Calculated properties

At the vdW-DF-cx level, Au3Li (space group P4/mmm) shows an enthalpy of formation of -0.24 eV per atom.